DFT results

| Crystal | Space group | Case | Method | Remark | Result |
|---|---|---|---|---|---|
| BiSb3SeTe5 | Cm | sheet, 3 layers | DFT-LDA | doubtful | E_vac − E_VBM 4.8 eV |
| InGa2As2Sb(11-20) surface | P3m1 | 8.5 Å film | HSE06+D3(BJ) | doubtful: the k-points may have missed a band edge, or a crossing of bands | conduction band minimum below the vacuum level 3.6 eV |
| rock-salt HfC | Fm-3m | neutral C vacancy (V_C), 32-atom cell | vdW-DF2 | - | mean density of states in a window of roughly ±0.4 eV centred on EF 0.184 states/eV per atom |
| NaLi3C2O6 | C2/m | - | DFT (PBEsol) | - | V/N 10 Å^3/atom |